Relaxed structures from a DFT study of interstitial C at the threading screw (c-type) dislocation in AlN (P63mc)

They can include metastable forms and reference structures, such as a clean host or a free molecule. Learned potentials proposed many of the starting structures, and made any amorphous part.

The defect in the dipole's cell (Al336CN336), relaxed in r2SCAN:
673
Lattice="17.0646 -18.8737 2.4891 20.2065 18.8737 -2.4891 0 0 9.9566" pbc="T T T"
N 26.652 11.666 -1.426
N 15.83 14.379 -1.353
N 17.373 11.696 -1.342
N 20.463 11.7 -1.218
N 23.559 11.693 -1.245
N 18.923 14.411 -1.139
N 22.026 14.402 -1.08
Al 14.226 9.913 -1.015
Al 26.674 9.863 -0.874
N 20.483 17.107 -0.861
Al 15.787 7.239 -0.812
Al 17.344 9.902 -0.767
Al 15.793 12.576 -0.847
Al 25.095 7.196 -0.719
Al 20.448 9.896 -0.653
Al 23.558 9.89 -0.687
Al 25.131 12.57 -0.688
Al 18.881 7.204 -0.63
Al 21.986 7.202 -0.596
Al 18.906 12.594 -0.645
Al 22.018 12.586 -0.592
Al 17.354 15.288 -0.574
Al 17.319 4.515 -0.532
Al 23.517 4.514 -0.455
Al 20.413 4.511 -0.426
Al 20.475 15.28 -0.436
Al 18.855 1.816 -0.192
Al 21.931 1.818 -0.153
Al 24.991 1.823 -0.191
Al 27.986 1.754 -0.182
N 4.941 4.523 -0.136
Al 1.853 0.887 0.032
Al 32.933 0.875 0.046
Al 36.039 0.882 0.036
Al 17.288 -0.881 0.12
Al 20.396 -0.879 0.129
Al 4.932 0.885 0.055
N 32.835 4.465 0.097
N 7.995 4.638 0.083
Al 14.1 -0.927 0.209
Al 23.486 -0.871 0.2
Al 7.961 0.929 0.232
N 9.342 2.096 0.167
N 28.019 -1.938 0.292
Al 26.521 -0.875 0.422
N 9.603 7.239 0.405
Al 15.758 -3.589 0.501
Al 6.476 3.606 0.457
Al 25.062 -3.566 0.607
N 29.695 4.427 0.646
N 11.159 4.534 0.589
N 11.157 9.931 0.561
N 29.765 -4.468 0.712
Al 11.06 1.5 0.673
Al 31.313 3.461 0.747
Al 12.663 -3.547 0.822
Al 29.633 -1.151 0.781
Al 7.989 6.37 0.802
N 12.705 7.232 0.769
Al 26.616 -6.283 0.933
Al 9.456 3.791 0.875
N 28.188 7.16 0.884
N 14.254 9.925 0.886
N 7.99 -4.503 1.041
Al 28.104 -3.634 1.03
N 31.392 -1.839 1.039
N 12.86 1.978 1.04
N 26.639 9.859 1.027
N 15.817 12.606 1.05
N 14.265 4.571 1.111
N 15.803 7.228 1.089
N 17.357 9.91 1.132
Al 11.133 -6.31 1.166
N 9.578 -1.748 1.208
N 26.571 4.518 1.214
Al 29.777 6.214 1.244
Al 11.117 6.328 1.172
N 25.061 7.195 1.178
N 20.445 9.902 1.247
N 23.538 9.898 1.213
N 25.104 12.587 1.215
Al 9.574 -9.02 1.305
Al 29.735 -6.265 1.292
N 4.92 -4.484 1.326
N 18.883 7.193 1.269
N 21.973 7.192 1.305
Al 12.67 9.024 1.328
N 18.914 12.614 1.255
N 22.008 12.603 1.308
N 17.378 15.326 1.326
N 17.317 4.485 1.368
N 23.496 4.486 1.444
Al 8.026 -6.318 1.539
Al 9.575 -3.631 1.496
N 6.454 -1.782 1.505
N 34.424 -1.745 1.526
N 20.405 4.484 1.474
Al 28.227 8.95 1.461
Al 14.224 11.713 1.475
N 20.476 15.308 1.463
Al 31.304 -3.601 1.563
N 3.38 -1.773 1.63
N 15.737 1.753 1.602
N 27.891 1.821 1.617
Al 12.691 3.694 1.565
Al 14.225 6.36 1.587
Al 15.781 9.023 1.627
N 18.832 1.776 1.708
N 21.911 1.779 1.746
N 24.941 1.772 1.699
Al 28.114 3.596 1.732
Al 26.638 6.31 1.677
Al 25.1 8.985 1.729
Al 26.663 11.635 1.657
Al 17.35 11.693 1.735
Al 15.816 14.37 1.705
Al 17.317 6.307 1.831
Al 18.888 8.997 1.805
Al 21.995 8.995 1.844
Al 23.563 11.683 1.834
Al 6.487 -3.618 1.896
N 1.845 0.926 1.931
N 36.02 0.933 1.927
N 32.894 0.979 1.947
Al 15.748 3.613 1.935
Al 20.424 6.302 1.94
Al 23.531 6.301 1.9
Al 20.455 11.691 1.858
Al 18.913 14.389 1.937
Al 3.38 -3.603 2.046
N 17.279 -0.93 2.015
N 20.396 -0.921 2.03
N 4.934 0.93 1.96
Al 25.06 3.606 2.045
Al 22.024 14.379 1.997
N 14.075 -0.98 2.129
N 23.499 -0.924 2.106
Al 32.825 -0.895 2.11
N 7.963 0.937 2.095
Al 18.851 3.608 2.109
Al 21.954 3.608 2.146
Al 7.909 -0.892 2.201
Al 10.694 -0.733 2.188
Al 14.106 0.948 2.204
Al 20.487 17.073 2.217
N 15.78 -14.37 2.34
N 18.902 -14.365 2.281
N 18.859 -3.612 2.284
N 21.976 -3.606 2.326
Al 1.833 -0.907 2.322
Al 4.923 -0.912 2.303
N 26.566 -0.934 2.296
Al 35.992 -0.901 2.283
N 15.742 -3.625 2.397
Al 17.279 0.911 2.364
Al 20.376 0.914 2.421
Al 26.477 0.92 2.401
N 10.975 0.986 2.426
N 6.493 3.629 2.363
N 17.331 -11.686 2.474
N 20.444 -11.666 2.462
N 18.88 -8.986 2.509
N 17.314 -6.305 2.493
N 20.429 -6.288 2.457
N 25.092 -3.596 2.51
Al 23.449 0.918 2.457
N 14.202 -11.701 2.64
N 23.538 -11.62 2.598
N 15.766 -9.015 2.61
N 21.99 -8.96 2.558
N 23.548 -6.279 2.572
N 29.548 -0.738 2.566
Al 3.391 1.789 2.63
Al 34.472 1.784 2.642
N 31.289 3.569 2.65
N 14.205 -6.357 2.682
N 12.636 -3.697 2.727
Al 15.724 -1.774 2.741
Al 18.845 -1.782 2.697
Al 21.951 -1.778 2.744
Al 6.46 1.791 2.748
N 9.561 3.705 2.732
N 8.034 6.343 2.702
Al 17.352 -15.288 2.804
Al 20.451 -15.286 2.814
N 25.111 -8.954 2.751
N 26.666 -6.257 2.834
Al 14.246 -15.3 2.922
N 12.639 -9.02 2.859
Al 20.419 -4.474 2.944
N 28.213 -3.536 2.923
Al 25.047 -1.762 2.91
Al 4.93 4.497 2.939
Al 18.895 -12.589 2.995
N 11.071 -11.719 2.955
Al 17.318 -4.485 2.978
Al 31.402 1.759 3.006
Al 9.502 1.857 3.024
Al 15.789 -12.599 3.077
Al 21.988 -12.572 3.06
Al 17.341 -9.901 3.12
Al 20.437 -9.877 3.099
Al 18.881 -7.183 3.074
Al 21.979 -7.162 3.118
N 11.086 -6.326 3.067
Al 23.525 -4.465 3.057
C 29.905 0.422 3.116
Al 32.88 4.463 3.129
N 11.158 6.298 3.072
Al 23.526 -9.844 3.227
N 9.537 -9.017 3.203
Al 15.789 -7.22 3.183
N 29.779 -6.232 3.194
Al 14.238 -4.557 3.175
Al 7.989 4.537 3.215
N 29.735 6.243 3.151
N 12.706 8.997 3.229
Al 12.67 -12.626 3.31
Al 14.23 -9.915 3.292
Al 25.083 -7.155 3.307
Al 26.621 -4.446 3.347
Al 12.727 -1.976 3.322
Al 28.137 -1.684 3.294
N 7.967 -6.347 3.44
N 9.436 -3.738 3.366
N 28.195 8.956 3.363
N 14.269 11.693 3.374
Al 26.637 -9.846 3.487
Al 12.679 -7.231 3.461
N 31.351 -3.525 3.476
N 12.658 3.528 3.463
N 14.239 6.287 3.482
Al 9.568 7.217 3.476
N 15.804 8.992 3.526
Al 11.122 -9.936 3.594
Al 28.189 -7.148 3.613
N 28.08 3.673 3.609
N 26.599 6.316 3.576
N 25.079 8.988 3.628
Al 11.123 9.914 3.64
N 17.379 11.682 3.632
N 26.645 11.651 3.558
N 15.867 14.364 3.594
Al 11.105 -4.538 3.656
Al 11.072 4.514 3.687
Al 29.748 4.46 3.735
N 17.333 6.279 3.73
N 18.902 8.983 3.705
N 21.993 8.99 3.745
N 23.558 11.695 3.734
Al 9.572 -7.237 3.823
Al 29.726 -4.443 3.787
N 6.448 -3.583 3.807
N 10.974 -1.378 3.793
N 15.765 3.568 3.825
N 20.427 6.283 3.839
N 23.517 6.287 3.8
N 20.466 11.695 3.759
N 18.937 14.399 3.837
N 3.363 -3.575 3.946
Al 12.658 7.211 3.859
N 22.033 14.401 3.898
N 32.891 -0.814 4.034
N 18.858 3.58 4.007
N 21.949 3.583 4.045
N 25.038 3.588 3.95
Al 28.22 7.166 3.955
Al 14.225 9.9 3.966
N 7.929 -0.87 4.05
N 14.094 0.864 4.118
Al 26.669 9.856 4.108
Al 15.808 12.564 4.127
N 20.509 17.102 4.117
Al 7.981 -4.611 4.157
Al 9.302 -2.069 4.187
N 1.834 -0.874 4.221
N 4.912 -0.875 4.203
N 36.011 -0.862 4.179
N 29.222 0.779 4.191
Al 14.18 4.497 4.163
Al 15.765 7.204 4.167
Al 17.341 9.887 4.211
Al 31.448 -1.885 4.342
N 26.387 0.844 4.28
N 17.274 0.876 4.256
N 20.376 0.882 4.319
Al 12.418 1.765 4.274
Al 26.596 4.573 4.305
Al 18.872 7.196 4.346
Al 25.083 7.211 4.26
Al 20.446 9.892 4.325
Al 23.554 9.894 4.292
Al 18.911 12.584 4.333
Al 25.132 12.571 4.291
Al 4.921 -4.511 4.404
N 23.437 0.881 4.355
Al 27.829 1.935 4.353
Al 17.289 4.503 4.444
Al 21.979 7.201 4.382
Al 22.019 12.585 4.387
Al 17.377 15.271 4.407
N 3.426 1.819 4.529
N 34.517 1.851 4.531
Al 23.509 4.514 4.516
Al 20.485 15.276 4.542
Al 6.458 -1.813 4.641
N 15.791 -1.831 4.637
N 18.876 -1.812 4.596
N 21.992 -1.806 4.645
Al 34.445 -1.784 4.588
N 6.554 1.817 4.65
Al 15.675 1.806 4.619
Al 20.403 4.508 4.551
N 17.347 -15.253 4.703
N 20.455 -15.254 4.714
Al 3.379 -1.809 4.715
N 14.232 -15.247 4.813
N 20.439 -4.492 4.845
N 25.151 -1.799 4.818
Al 18.82 1.813 4.778
Al 21.913 1.82 4.831
Al 24.966 1.832 4.814
N 4.968 4.513 4.841
N 18.897 -12.569 4.895
N 17.326 -4.512 4.877
N 9.736 1.866 4.883
N 31.51 2.055 4.916
N 15.779 -12.572 4.975
N 22.005 -12.556 4.961
N 17.339 -9.895 5.019
N 20.448 -9.872 5
N 18.888 -7.191 4.974
N 22.002 -7.171 5.019
N 23.568 -4.481 4.961
Al 1.868 0.89 5.008
Al 4.973 0.882 5.045
Al 36.051 0.901 4.999
N 32.933 4.598 5.03
Al 17.366 -17.083 5.102
N 23.556 -9.852 5.127
N 15.789 -7.241 5.082
N 14.264 -4.632 5.071
Al 17.328 -0.883 5.088
Al 20.422 -0.879 5.107
Al 32.988 0.979 5.082
N 8.077 4.531 5.105
N 12.65 -12.586 5.2
N 14.212 -9.902 5.19
N 25.121 -7.167 5.207
N 26.702 -4.47 5.241
N 12.91 -2.094 5.158
Al 14.292 -0.931 5.235
Al 23.537 -0.869 5.184
Al 8.162 0.924 5.159
N 28.442 -1.752 5.272
Al 15.798 -14.392 5.419
Al 18.902 -14.387 5.359
N 26.672 -9.862 5.385
N 12.651 -7.233 5.363
Al 18.879 -3.579 5.363
Al 21.985 -3.569 5.405
Al 26.7 -0.826 5.38
N 9.616 7.221 5.373
Al 20.442 -11.677 5.54
N 11.092 -9.927 5.496
N 28.234 -7.172 5.512
Al 20.434 -6.27 5.536
Al 15.783 -3.604 5.462
Al 6.501 3.588 5.453
N 11.157 9.912 5.539
Al 17.346 -11.697 5.551
Al 18.889 -8.983 5.586
Al 21.984 -8.96 5.639
Al 17.337 -6.293 5.567
N 11.092 -4.53 5.556
Al 25.098 -3.555 5.598
Al 11.185 -1.512 5.649
N 11.182 4.521 5.58
N 29.741 4.473 5.63
Al 14.231 -11.708 5.707
Al 23.526 -11.65 5.685
Al 15.795 -9.02 5.688
N 9.543 -7.23 5.724
Al 23.539 -6.258 5.653
N 29.823 -4.488 5.681
Al 29.847 1.574 5.679
Al 25.088 -8.957 5.829
Al 14.265 -6.369 5.774
Al 9.592 3.538 5.797
Al 31.462 3.755 5.761
Al 8.029 6.31 5.772
N 12.702 7.214 5.755
Al 12.677 -9.027 5.937
Al 26.644 -6.257 5.906
Al 12.796 -3.792 5.858
N 28.188 7.177 5.858
N 14.257 9.904 5.864
Al 11.122 -11.726 6.035
Al 28.219 -3.541 5.966
N 9.383 -1.98 6.001
N 14.253 4.498 6.046
N 26.649 9.883 6.008
N 15.843 12.561 6.026
Al 11.132 -6.33 6.131
N 7.978 -4.571 6.061
N 15.798 7.204 6.062
N 17.363 9.889 6.109
N 31.446 -1.847 6.178
N 12.666 1.74 6.216
N 28.036 1.915 6.22
N 26.566 4.546 6.198
Al 11.114 6.303 6.162
Al 29.778 6.256 6.234
N 18.886 7.188 6.247
N 25.065 7.207 6.16
N 20.45 9.898 6.226
N 23.542 9.903 6.192
N 18.923 12.6 6.234
N 25.116 12.598 6.191
Al 9.578 -9.025 6.28
Al 29.743 -6.275 6.277
N 4.921 -4.48 6.304
N 17.319 4.487 6.346
N 21.977 7.192 6.283
Al 12.671 9.008 6.308
N 22.016 12.603 6.287
N 17.395 15.295 6.313
N 23.504 4.484 6.417
Al 28.231 8.967 6.44
Al 14.235 11.692 6.448
N 20.489 15.302 6.442
Al 8.021 -6.361 6.542
Al 9.554 -3.7 6.525
N 6.503 -1.754 6.538
N 34.488 -1.774 6.482
N 15.791 1.782 6.523
Al 12.671 3.623 6.497
N 20.413 4.483 6.451
Al 14.219 6.312 6.54
Al 31.346 -3.679 6.568
N 3.401 -1.771 6.616
Al 29.904 -0.976 6.634
Al 15.781 9.003 6.601
Al 26.686 11.669 6.635
N 18.859 1.779 6.679
N 21.95 1.782 6.728
N 25.059 1.776 6.71
Al 28.114 3.646 6.675
Al 26.641 6.332 6.671
Al 25.106 8.999 6.71
Al 17.364 11.67 6.715
Al 15.846 14.312 6.704
Al 17.32 6.306 6.809
Al 18.894 8.99 6.784
Al 22 8.996 6.822
Al 20.464 11.687 6.837
Al 23.574 11.689 6.812
Al 6.495 -3.613 6.875
N 1.886 0.926 6.907
N 4.985 0.931 6.939
N 33.157 0.946 6.92
N 36.1 0.931 6.897
Al 15.756 3.616 6.912
Al 20.428 6.301 6.917
Al 23.536 6.304 6.876
Al 18.929 14.377 6.916
N 17.39 -17.048 6.997
Al 3.387 -3.602 7.028
N 17.326 -0.928 6.994
N 20.427 -0.918 7.007
Al 25.068 3.624 7.037
Al 22.038 14.379 6.976
N 14.285 -0.944 7.101
N 23.548 -0.917 7.078
Al 32.974 -0.88 7.115
N 30.379 0.739 7.128
N 8.184 0.979 7.078
Al 18.859 3.61 7.083
Al 21.963 3.612 7.127
Al 8.135 -0.95 7.15
Al 11.574 0.699 7.192
Al 14.347 0.883 7.214
Al 20.504 17.068 7.195
N 15.81 -14.356 7.319
N 18.919 -14.364 7.259
N 18.876 -3.61 7.264
N 21.992 -3.601 7.304
Al 1.855 -0.906 7.301
Al 4.963 -0.909 7.287
N 26.74 -0.925 7.279
Al 36.03 -0.904 7.261
Al 17.323 0.914 7.338
N 6.517 3.626 7.348
N 20.457 -11.671 7.441
N 20.437 -6.289 7.436
N 15.766 -3.627 7.369
N 11.262 -1.018 7.421
Al 20.406 0.917 7.398
Al 23.51 0.926 7.428
Al 26.693 1.003 7.393
N 17.345 -11.679 7.451
N 18.889 -8.986 7.487
N 22 -8.97 7.538
N 17.325 -6.306 7.468
N 25.116 -3.59 7.491
N 14.229 -11.66 7.61
N 23.563 -11.655 7.581
N 15.778 -9.002 7.588
N 23.554 -6.279 7.552
Al 3.426 1.789 7.604
N 31.383 3.664 7.627
N 25.112 -8.97 7.727
N 14.221 -6.342 7.675
N 12.693 -3.713 7.717
Al 18.875 -1.78 7.679
Al 21.98 -1.771 7.719
Al 6.538 1.774 7.683
Al 34.61 1.802 7.653
Al 31.724 1.857 7.708
N 9.62 3.692 7.702
N 8.048 6.355 7.664
Al 17.37 -15.284 7.783
Al 20.468 -15.287 7.791
N 12.645 -9.006 7.838
N 26.663 -6.294 7.801
Al 15.797 -1.791 7.763
Al 14.274 -15.265 7.887
N 11.084 -11.696 7.942
Al 20.431 -4.473 7.922
N 28.227 -3.644 7.859
Al 25.102 -1.737 7.854
Al 4.944 4.491 7.921
Al 15.802 -12.584 8.05
Al 18.904 -12.588 7.974
Al 22 -12.582 8.042
N 11.091 -6.3 8.033
Al 17.333 -4.489 7.953
Al 23.536 -4.459 8.035
Al 12.752 -1.868 8.023
Al 17.348 -9.895 8.1
Al 20.443 -9.88 8.077
Al 18.888 -7.183 8.052
Al 21.985 -7.167 8.096
Al 8.019 4.553 8.144
N 29.728 6.227 8.134
N 11.162 6.323 8.062
Al 23.536 -9.867 8.204
N 9.54 -8.996 8.181
Al 15.8 -7.211 8.17
N 29.78 -6.278 8.178
Al 14.268 -4.54 8.202
Al 32.932 4.507 8.163
N 12.708 9.012 8.207
Al 12.716 -12.55 8.296
Al 14.243 -9.89 8.271
Al 25.08 -7.173 8.282
Al 26.62 -4.497 8.303
Al 9.535 1.971 8.291
N 28.195 8.952 8.341
N 14.261 11.705 8.349
Al 12.683 -7.216 8.435
N 8.006 -6.288 8.437
N 31.419 -3.707 8.439
N 9.588 -3.538 8.422
Al 28.107 -1.893 8.408
N 12.812 3.733 8.366
N 14.279 6.343 8.441
Al 26.637 -9.866 8.463
Al 9.57 7.223 8.46
N 15.812 9.014 8.502
Al 11.125 -9.914 8.577
Al 28.185 -7.171 8.594
N 29.883 -1.268 8.577
N 28.093 3.521 8.568
Al 11.145 4.536 8.648
N 26.615 6.282 8.565
N 25.087 8.984 8.607
Al 11.121 9.917 8.618
Al 11.175 -4.521 8.655
Al 29.736 4.427 8.718
N 17.344 6.291 8.711
N 18.904 8.99 8.685
N 21.995 8.991 8.723
Al 9.588 -7.215 8.815
Al 29.746 -4.493 8.767
N 6.478 -3.568 8.767
N 11.281 1.36 8.783
N 15.795 3.582 8.822
N 20.433 6.285 8.817
N 23.521 6.285 8.775
Al 12.675 7.23 8.825
N 3.381 -3.575 8.927
Al 29.958 0.651 8.898
N 25.036 3.583 8.931
Al 28.222 7.159 8.943
N 32.97 -0.881 8.979
N 18.875 3.581 8.983
N 21.957 3.585 9.025
Al 8.062 -4.501 9.115
Al 31.501 -1.989 9.15
N 8.147 -0.866 9.064
N 14.323 0.863 9.061
Al 9.82 -1.77 9.217
N 1.853 -0.878 9.201
N 4.967 -0.875 9.18
N 36.029 -0.876 9.162
N 17.331 0.877 9.237
Al 12.949 2.063 9.186
Al 14.263 4.608 9.164
N 26.473 0.837 9.29
N 20.395 0.881 9.293
N 23.453 0.875 9.314
Al 26.634 4.504 9.281
Al 4.951 -4.499 9.38
N 3.397 1.82 9.502
N 34.489 1.815 9.543
Al 6.566 -1.807 9.557
N 18.844 -1.81 9.579
N 21.955 -1.808 9.618
Al 34.467 -1.81 9.578
N 31.378 1.739 9.582
N 6.47 1.833 9.577
N 17.366 -15.25 9.684
N 20.472 -15.253 9.691
Al 3.413 -1.808 9.685
N 15.711 -1.816 9.664
Al 15.786 1.812 9.664
N 14.261 -15.237 9.793
N 20.422 -4.492 9.823
N 25.048 -1.816 9.75
N 18.901 -12.565 9.874
N 22.01 -12.561 9.942
N 17.3 -4.503 9.855
N 23.54 -4.491 9.935
N 12.533 -1.87 9.882
N 15.786 -12.56 9.951
N 17.333 -9.883 9.999
N 20.445 -9.871 9.978
N 18.877 -7.186 9.953
N 21.991 -7.174 9.996
Al 17.415 -17.081 10.083
N 23.551 -9.856 10.102
N 15.765 -7.207 10.067
N 14.185 -4.532 10.093
N 12.674 -12.561 10.197
N 14.213 -9.887 10.171
N 25.102 -7.185 10.183
N 26.635 -4.531 10.204
Al 18.916 -14.383 10.338
N 12.636 -7.221 10.333
Al 18.862 -3.578 10.341
Al 15.819 -14.377 10.397
N 26.669 -9.86 10.364
Al 21.966 -3.571 10.382
Al 17.349 -11.687 10.53
Al 20.445 -11.677 10.519
N 11.088 -9.923 10.476
N 28.221 -7.173 10.495
Al 17.326 -6.283 10.55
Al 20.426 -6.269 10.513
N 11.071 -4.525 10.548
Al 18.886 -8.979 10.566
Al 21.981 -8.962 10.614
Al 23.527 -6.264 10.628
Al 14.248 -11.687 10.699
Al 23.532 -11.652 10.655
Al 15.788 -8.997 10.669
N 9.545 -7.221 10.712
Al 14.224 -6.314 10.747
Al 25.08 -8.965 10.807
Al 12.673 -9.015 10.915
Al 11.118 -11.726 11.016
N 17.372 -17.055 11.981
